Calculated properties

Within DD-r2SCANH, V_Sn[0] (site 1 of 3) in CdSnO₂ in P1 (24 atoms per supercell) (remark: doubtful) is found to have a total spin moment ms of the cell of 0.500 μB and a largest local spin magnetic moment μ_spin of 0.147 μB. Within DFT (PBEsol), a neutral Zn vacancy (site 1 of 2) in Cd3Zn2SSe4 in Cm (30-atom cell) (remark: doubtful: the moment doesn't fit the electron count, so bands are partly filled on this k-mesh) is found to have a total spin moment ms of the cell of 0.532 μB and a largest local spin magnetic moment μ_spin of 0.072 μB. Cl_Br in CsScMnBr₆ in P312 (doped with 5.56% chlorine) was studied in r2SCAN meta-GGA, where its total spin moment ms of the cell equals 15 μB and its largest local spin magnetic moment μ_spin equals 4.608 μB. V_Mg[0] in KNaMg₂P₂ in P4mm (24 atoms per supercell) was studied in DFT-LDA (remark: doubtful), where its total spin moment ms of the cell equals 0.220 μB and its largest local spin magnetic moment μ_spin equals 0.032 μB. V_N[0] in AgNO₃ in R3̄c (30 atoms per supercell) was studied in r2SCAN+D3(BJ), where its total spin moment ms of the cell equals 1 μB and its largest local spin magnetic moment μ_spin equals 0.304 μB. V_Rb[0] in Rb₂SnSb₂ in Ibam (30 atoms per supercell) was studied in r2SCAN+D3(BJ)-ATM, where its total spin moment ms of the cell equals 0.998 μB and its largest local spin magnetic moment μ_spin equals 0.110 μB. Within r2SCAN meta-GGA, Bi_Si in Ag₂ZnSiTe₄ in I4̄ (on 1 of 5 sublattice sites) is found to have a total spin moment ms of the cell of 1 μB and a largest local spin magnetic moment μ_spin of 0.113 μB. Cl_Se (site 2 of 3) in Cd₇Se₆Te in I4̄m2 (on 1 of 12 sublattice sites) was studied in r2SCAN+D3(BJ) (remark: doubtful), where its total spin moment ms of the cell equals 0.366 μB and its largest local spin magnetic moment μ_spin equals 0.018 μB.